DFT results

## Cu$_2$CdSiSe$_2$S$_2$ [C2, no. 5]
r2SCAN meta-GGA results
energy of formation: -0.56 eV per atom